Crystal  System  Theory  Remark  Result
amorphous In-Zn mixed oxide with a molar In-to-Zn ratio of 1:1  O atom (neighbours Zn at 1.86 Å (which has 4 O), Zn at 2.00 Å (4 O), Zn at 2.02 Å (5 O), In at 2.09 Å (5 O)), quenched structure 6, no defects, broadening of 1 eV, energy axis shifted so the ZnO peak matches experiment  r2SCAN with half a core hole  such values missed their lab check; a learned potential made the glass  oxygen K-edge XAS onset (0.25 Mb cross-section threshold) 531.22 eV; center of gravity of the O K-edge absorption from 528 to 548 eV 539.08 eV; O K-edge XANES peak energy (peak 1 of 2) 535.6 eV; E$_{peak}$ (O K-edge XAS, 2nd of 2 peaks) 540.1 eV
a-Si$_2$N$_2$O with coverages of 1.7 nm⁻² for NH$_2$, 3.4 nm⁻² for OH and 3.4 nm⁻² for NH  etch step (*N)(*O)2Si(OH) + H2O(g) → (*O)2Si(OH)2 + *NH (H2O breaking the Si-N back bond, with a neighbouring group of the surface as the proton's relay), Si center with bond distances of 1.62, 1.63 and 1.63 Å to O and 1.71 Å to N before reaction, 1.71 Å bond cleaved, 1.18 nm² simulation cell  RPBE//r2SCAN+rVV10  not checked against measurements; its edge-sharing tetrahedra may be unusually reactive; one patch of a glass that a learned potential made; one site of one small amorphous model; the surface is metastable, as it has a lower form  product energy minus the sum of the isolated reactant energies 0.43 eV